Simulation summary

Formula, Case, Method, Minimum W-Al distance [angstrom], Minimum W-Sc distance [angstrom], net atomic charge of the W solute from Bader analysis [e], "Δδn (normal expansion, relative to clean GB) [angstrom]"
W substituted on the Al site at the Al3Sc (L1₂) Σ11 (113)[1-10] symmetric tilt boundary, 1.81 at/nm² of solute, r2SCAN, 2.83, 2.89, -1.78, 0.01